Simulation summary

Formula  Space group  Theory  Result
Ti8IrSi2  C2/m  DFT (r2SCAN)  N_3d(EF) of Ti in states/(eV·Ti atom) 1.14; N_5d(EF) of Ir in states/(eV·Ir atom) 0.21; N_3p(EF) of Si in states/(eV·Si atom) 0.12
Hf2(PO4)2(SO4)  Cc  DFT (r2SCAN)  shortest S–O bond length 1.46 angstrom; shortest P–O bond length 1.52 angstrom; shortest Hf–O bond length 1.98 angstrom
CrFeNi  I4mm  DFT (r2SCAN)  heat of formation 0.14 eV/atom
LaCrO4  P21/c  r2SCAN+U  second-order elastic constant C11 238 GPa; second-order elastic constant C12 59.5 GPa; second-order elastic constant C13 63.9 GPa; second-order elastic constant C22 182 GPa; second-order elastic constant C23 67.9 GPa; second-order elastic constant C33 162 GPa